Computed values

r2SCAN+rVV10 gives Ru2Co3(110) surface (Immm) (8.4 Å film) a net magnetic moment μ of 1.24 μB per atom.

rev-vdW-DF2 predicts that neutral antisite tellurium on the selenium sublattice (site 2 of 2) in Pt3TeSSe4 (P3) (27-atom cell) has a density of states within about 0.4 eV of the Fermi energy of 0.318 states/eV per atom.

DFT (PBEsol) gives the (001) surface of NaAg2Cl3 (I4/mmm) (16.4 Å film) a specific surface energy of 0.20 J/m2.

r2SCAN+D3(BJ) predicts that aluminum at the gallium position (site 4 of 5) in InGa5PAs5 (Pm) (1 in 10) has a substitutional energy of -0.32 eV.